Computed values

Crystal, Space group, Functional, Calculated band gap [eV]
WMoSTeSe2, "Pm, no. 6", DFT-HSE06, 1.20